[r2SCAN] InRu2Ta (Fm-3m): a-axis lattice constant = 6.329 Å, density = 13.04 g/cm³, mean nearest-neighbor separation = 2.741 Å, min. Ru–1NN distance = 2.741 Å, maximum distance from Ru to its first-shell neighbors = 2.741 Å